Calculated properties

Task: estimate the r²SCAN+rVV10 result for the ordered W0.5Mo0.5Te2 (10-13) surface in P-6m2, No. 187 (remark: may be polar).
Answer: surface energy 0.8 J/m^2

Task: estimate the r²SCAN+rVV10 result for the In4As3Te (103) surface in I-42m, No. 121.
Answer: surface energy 0.6 J/m^2

Task: estimate the r²SCAN+rVV10 result for the Ge2Te3 (001) surface in C2, No. 5.
Answer: surface energy 0.1 J/m^2

Task: estimate the PBEsol result for the TaW2B (010) surface in Cmcm, No. 63.
Answer: surface energy 3.7 J/m^2

Task: estimate the r²SCAN+rVV10 result for the Na4AuO (010) surface in Cmcm, No. 63.
Answer: surface energy 0.3 J/m^2

Task: estimate the r²SCAN+rVV10 result for the body-centered cubic sulfur hexafluoride (110) surface.
Answer: surface energy 0.1 J/m^2

Q: What does r2SCAN give for the (100) surface of HfVMo in Imma?
A: The surface energy is 2.7 J/m^2.

Q: What does r2SCAN give for the RbBa2GeO4F (100) surface in I4/mcm, No. 140?
A: The surface energy is 0.7 J/m^2.

Task: estimate the r2SCAN result for the ordered Hg0.5Cd0.5Te (211) surface in P2_13, No. 198.
Answer: surface energy 0.2 J/m^2

Task: estimate the r2SCAN result for the K5O (001) surface in Pmmn, No. 59.
Answer: surface energy 0.1 J/m^2

Task: estimate the r2SCAN result for the sulvanite-type copper vanadium telluride (100) surface.
Answer: surface energy 0.4 J/m^2

Task: estimate the r2SCAN result for the AgGeSbSe3 (13-2) surface in Cc, No. 9 (remark: perhaps lowered by a distortion).
Answer: surface energy 0.3 J/m^2

Q: What does r²SCAN+rVV10 give for the Sr4Ge3N2 (20-1) surface in P2_1/m, No. 11?
A: The surface energy is 0.9 J/m^2.

Task: estimate the r2SCAN result for the ordered Ge0.0625Si0.9375C (001) surface in P-42m, No. 111.
Answer: surface energy 3.6 J/m^2

Task: estimate the r²SCAN+rVV10 result for the NiPtS2Br2 (0001) surface in P-3m1, No. 164.
Answer: surface energy 0.1 J/m^2

Q: What does r2SCAN give for the BaLaGaO4 (100) surface in P2_12_12_1, No. 19?
A: The surface energy is 1.1 J/m^2.